Computed values

hexagonal GaN, Ca_Ga–Mn_Ga center, q = 0, S = 3/2, approximate Cs symmetry | PBEsol on HSE06 geometries | total net spin on calcium atoms: 0.01 electrons | total net spin on gallium atoms: 0.14 electrons | total net spin on manganese atoms: 2.64 electrons | total net spin on nitrogen atoms: 0.22 electrons